Simulation summary

α-aluminium oxide, nearest-neighbor C<sub>Al</sub>–C<sub>Al</sub> pair, charge +4, Ci symmetry, atom: the other of the defect's two C, with 3 O as neighbours by r²SCAN → on-site force constant along the stiffest axis (all other atoms fixed) 74.5 eV/Å², on-site IFC (intermediate axis, other atoms fixed) 58.9 eV/Å², minimum principal value of the onsite force-constant tensor Φ<sub>ii</sub> (all other atoms clamped) 24.1 eV/Å²
wurtzite aluminum nitride, nearest-neighbor B<sub>Al</sub>–S<sub>N</sub> pair, charge +1, Cs symmetry, atom: the defect's B, with 3 N and 1 S as neighbours by r²SCAN → on-site force constant along the stiffest axis (all other atoms fixed) 18.6 eV/Å², on-site IFC (intermediate axis, other atoms fixed) 18.6 eV/Å², minimum principal value of the onsite force-constant tensor Φ<sub>ii</sub> (all other atoms clamped) 15.1 eV/Å²
ordered Hf<sub>0.5</sub>Zr<sub>0.5</sub>O<sub>2</sub> [#7], nearest-neighbor Ga<sub>Hf</sub>–N<sub>O</sub> pair, polar orthorhombic phase, Hf and Zr in alternate (001) planes, charge +1, at a 3-fold site of O, C1 symmetry, atom: the defect's N, with 1 O, 1 Ga and 1 Zr as neighbours by r²SCAN → on-site force constant along the stiffest axis (all other atoms fixed) 28.5 eV/Å², on-site IFC (intermediate axis, other atoms fixed) 19.7 eV/Å², minimum principal value of the onsite force-constant tensor Φ<sub>ii</sub> (all other atoms clamped) 6.66 eV/Å²
diamond-cubic germanium [#227], nearest-neighbor Sn<sub>Ge</sub>–H<sub>i</sub> pair, at the measured lattice, charge -1, C3v symmetry, atom: the defect's H, with 1 Ge as neighbours by r²SCAN (remark: the cell may be too small) → on-site force constant along the stiffest axis (all other atoms fixed) 7.46 eV/Å², on-site IFC (intermediate axis, other atoms fixed) 1.96 eV/Å², minimum principal value of the onsite force-constant tensor Φ<sub>ii</sub> (all other atoms clamped) 1.95 eV/Å², harmonic ZPE(H) − ZPE(D) 52 meV